DFT results

| compound | space group | case | functional | result |
|---|---|---|---|---|
| tetragonal Fe1 Pd2 Rh1 | I-4m2, #119 | P = 4 GPa | WC | electronic density of states near the Fermi level (within about 0.2 eV) 1.294 states/eV per atom; Fermi-surface average of vF 2.459 10⁵ m/s; spin polarization near EF 6.91 %; largest atomic spin magnetic moment 3.104 μB |
| orthorhombic Ga1 Mg1 Sr1 Zn2 | Imm2, #44 | - | r²SCAN+SOC | electronic density of states near the Fermi level (within about 0.2 eV) 0.524 states/eV per atom |
| NiAs-type ScTe | - | +2% equibiaxial strain in (11-20) | HISS | electronic density of states near the Fermi level (within about 0.2 eV) 0.481 states/eV per atom; Fermi-surface average of vF 4.958 10⁵ m/s; E_strain 8.041 meV per atom; ⟨σ∥⟩ (tension positive) 2.503 GPa |
| monoclinic Nb1 S3 Se1 Ti1 | Cm, #8 | - | r²SCAN | electronic density of states near the Fermi level (within about 0.2 eV) 0.431 states/eV per atom |
| cubic Mo1 Nb6 Pt1 | Pm-3, #200 | - | LAK | electronic density of states near the Fermi level (within about 0.2 eV) 0.920 states/eV per atom |
| hexagonal B4 Mo1 | P63/mmc, #194 | - | TM | electronic density of states near the Fermi level (within about 0.2 eV) 0.132 states/eV per atom |
| monoclinic Co4 Fe1 Pd1 | P2/m, #10 | - | PBEsol | electronic density of states near the Fermi level (within about 0.2 eV) 0.911 states/eV per atom; spin polarization near EF -67.61 %; GH 100.5 GPa; aggregate Young's modulus Y (VRH) 262.2 GPa; largest atomic spin magnetic moment 2.713 μB; ν_VRH 0.304 |
| HfNiCuIn | F-43m | -1% biaxial strain in the (001) plane | optB86b-vdW | electronic density of states near the Fermi level (within about 0.2 eV) 0.427 states/eV per atom; Fermi-surface average of vF 4.358 10⁵ m/s; E_strain 1.141 meV per atom; ⟨σ∥⟩ (tension positive) -1.344 GPa |
| D022 VPd3 | - | [100], [001] shear strain component = +4.5% | WC | electronic density of states near the Fermi level (within about 0.2 eV) 0.847 states/eV per atom; Fermi-surface average of vF 2.846 10⁵ m/s; spin polarization near EF 29.86 %; largest atomic spin magnetic moment 0.495 μB |
| 3R-NbS2 | R3m, #160 | [11-20], [0001] shear strain component = +4.5% | r²SCAN+D3(BJ)-ATM | electronic density of states near the Fermi level (within about 0.2 eV) 0.923 states/eV per atom; Fermi-surface average of vF 2.177 10⁵ m/s; E_strain 1.141 meV per atom; τ_shear 0.413 GPa |
| tetragonal Fe2 Ni3 Pd1 | P4/mmm, #123 | - | LDA | electronic density of states near the Fermi level (within about 0.2 eV) 0.942 states/eV per atom; spin polarization near EF -51.12 %; largest atomic spin magnetic moment 2.550 μB |
| tetragonal Mo2 Nb1 Ta3 | P4/mmm, #123 | - | WC | electronic density of states near the Fermi level (within about 0.2 eV) 0.958 states/eV per atom |